Simulation summary

| Compound | System | Functional | Remark | Result |
|---|---|---|---|---|
| β-Si3N4(0001) with 6.0 OH and 6.0 NH per nm² | reaction O-H* + HfCl4 → O-HfCl3* + HCl, 1.50 nm² cell, gas at 10 Pa | transition-state theory on rev-vdW-DF2//r2SCAN+rVV10 | not checked against measurements; the slab has a lower form | Arrhenius activation energy of the gaseous product's desorption step, 250 °C 0.27 eV; 250 °C desorption rate constant of the gaseous product, as log10(k/s⁻¹) 12.1 |
| amorphous HfO2 with 6.7 OH per nm² | reaction O-H* + WF6 → O-WF5* + HF, 1.19 nm² cell, gas at 10 Pa | transition-state theory on r2SCAN+rVV10 | not checked against measurements; one patch of a glass that a learned potential made | Arrhenius activation energy of the gaseous product's desorption step, 250 °C 0.69 eV; log10 of the pre-exponential factor for product desorption in s⁻¹ at 250 °C 16.2; 250 °C desorption rate constant of the gaseous product, as log10(k/s⁻¹) 9.5 |
| amorphous Al2O3 with 7.2 OH per nm² | reaction OH* + HCOOH → O2CH* + H2O, 1.11 nm² cell, gas at 10 Pa | transition-state theory on ωB97M-V//r2SCAN+rVV10 | not checked against measurements; one patch of a glass that a learned potential made; other bonds change too; the slab has a lower form; with estimated vibrations | Arrhenius activation energy of the gaseous product's desorption step, 250 °C 0.99 eV; 250 °C desorption rate constant of the gaseous product, as log10(k/s⁻¹) 7.0 |
| amorphous SiO2 surface with an OH density of 4.1 nm⁻² | reaction C2H3O2* + H2O → AcOH + OH* at a full inhibitor layer of acetic acid (bound by AcOH + OH* → C2H3O2* + H2O; 3.4 per nm²), in-plane cell area 1.45 nm², pressure of the gas 10 Pa | transition-state theory on r2SCAN+rVV10 | this method missed its lab check on layers' densities and losses; one patch of a glass that a learned potential made; the slab has a lower form | Arrhenius activation energy of the gaseous product's desorption step, 250 °C 0.50 eV; log10 of the pre-exponential factor for product desorption in s⁻¹ at 250 °C 16.4; 250 °C desorption rate constant of the gaseous product, as log10(k/s⁻¹) 11.5 |